Simulation summary

Au2SnSb [Imma] / DFT (PBEsol) / mean atomic volume 22.5 Å3/atom